SiCl4 adsorbed on Si-terminated PtSi(011) (axes b < a < c) precovered with 3.8 CH3 per nm², 1.58 nm² surface supercell
functional: rev-vdW-DF2
r_max(Cl–Si), adsorbate-internal bonds: 2.04 angstrom

SiHCl3_ad on the Si termination of tetragonal WSi2(112) already bearing Br adatoms at an areal density of 6.4 nm⁻², 1.24 nm² surface supercell
functional: rev-vdW-DF2
remark: the surface itself rearranges; the layer has a lower arrangement that the search missed
r_max(Cl–Si), adsorbate-internal bonds: 2.05 angstrom
intramolecular Si–H bond length of the adsorbed species: 1.48 angstrom